DFT results

BiSbSe3 (R3m), sheet, 2 layers | HSE06 | calculated band gap 0.69 eV
orthorhombic K2LiP (No. 63) | HSE06 | calculated band gap 1.53 eV
Sb2STe2, ultrathin sheet | HSE06 | calculated band gap 1.18 eV
monoclinic Hf2ZrS6 (No. 12), ultrathin sheet, N = 2 layers | TPSS | calculated band gap 1.13 eV
Lu2S3 (R-3c), (0001) surface, 9.0 Å film | HSE06@PBE | calculated band gap 3.59 eV; vs experiment: bulk Lu2S3 (corundum, R-3c): band gap 3.18 eV
monoclinic In2Ga3P5 (No. 8), (010) face, 4.0 Å thick film | r²SCAN | calculated band gap 2.15 eV; vs experiment: Ga0.6In0.4P (alloy, F-43m): band gap 1.85 eV (approximate, 30-35 nm film made by In ion implantation into GaP(111) and annealing)
rhombohedral SiGe (No. 166), (11-20) face, 3.9-Å-thick slab passivated with hydrogen | HSE06@PBE | calculated band gap 2.82 eV; vs experiment: Si0.5Ge0.5 (alloy, amorphous): optical gap 1.45 eV (film, hydrogenated a-Si,Ge:H, about 50 at.% Ge, glow discharge, Tauc plot)
hexagonal Li3N (trilithium nitride) (No. 191), (10-10) face, 12.5 Å thick film | r2SCAN+D3(BJ) | calculated band gap 1.20 eV; vs experiment: bulk Li3N (P6/mmm): band gap 2.2 eV (300 K)
Zr2As3PS12 (Pm) | HSE06@PBE | calculated band gap 1.91 eV
tetragonal CoNiSi4 (No. 129), (100) face, 5.7 Å thick film | GGA-PBE | calculated band gap 0.00 eV
Ti3SnS8 (P-3m1), sheet, 1 layer | optB88-vdW | calculated band gap 0.00 eV
rhombohedral PbSnSSe (No. 160), (11-20) face, 10.7 Å thick film | r2SCAN+rVV10 | calculated band gap 0.61 eV
Pt3Hg (Pm-3m), (111) surface, 11.5 Å film | optB88-vdW | calculated band gap 0.00 eV
orthorhombic Sb2SeSI2 (No. 31) | r²SCAN | calculated band gap 1.42 eV
monoclinic HfSnO4 (No. 11) | PBE0@PBE | calculated band gap 5.11 eV
tetragonal RhCo2Pt3 (No. 123), (101) face, 10.6 Å thick film | GGA-PBE | calculated band gap 0.00 eV